Simulation summary

Crystal; Symmetry; Method; Result
ScRhCuAl; F-43m; optB88-vdW; mean atomic volume 15.2 A^3/atom
CaFeRuGe2; I-4m2; hybrid DFT (HSE06); mean atomic volume 17.5 A^3/atom
AgF; P63/mmc; vdW-DF3-opt1; lowest zone-center optical phonon frequency (negative if imaginary) 53.50 cm^-1
MgLaAu2Zn2; P-3m1; HSE12; calculated band gap 0.00 eV